initially bare Al(110), after adsorbing 2.2 F per nm², reaction F(g) → F(surface), 0.90 nm² cell by r2SCAN+rVV10 (remark: this method missed its lab check) → mean reaction energy (from zero up to this coverage) -5.40 eV
clean Cu(100) surface after uptake of 3.9 N atoms/nm², reaction 1/2 N2(g) → N(surface), 1.01 nm² cell by r2SCAN+rVV10 (remark: this method missed its lab check) → mean reaction energy (from zero up to this coverage) 0.06 eV, mean reaction energy (from 1.0 per nm² up to this coverage) 0.02 eV
H-terminated Si(111) surface, one H atop each top Si atom, after F substitution of 5.2 H nm⁻², reaction H(surface) + 1/2 F2(g) → F(surface) + 1/2 H2(g), 1.15 nm² cell by HSE06//r2SCAN+rVV10 (remark: r2SCAN+rVV10 missed its lab check on metals) → mean reaction energy (from zero up to this coverage) -3.70 eV